DFT results

- LaTi2Al20 (space group Fd-3m): DFT-r2SCAN modulus of rigidity 68.2 GPa, E-modulus 164 GPa, ν 0.20, density 3.27 g cm⁻³, modulus of hydrostatic compression 92.6 GPa, universal anisotropy 0.07
- Ti2NiPt2CuAl2 (space group P-4m2): DFT-r2SCAN mean Ti Bader volume 9.3 Å³, mean Ni Bader volume 14.8 Å³, mean Pt Bader volume 25.8 Å³, mean Cu Bader volume 14.5 Å³, mean Al Bader volume 6.7 Å³